1. Ag1 Au1 Pt2 W2 in Imma, #74: SCAN+rVV10 (remark: doubtful: it includes the strain energy of another functional's geometry) energy of mixing from WPtAg and WPtAu in the P4/nmm structure -18.07 meV/atom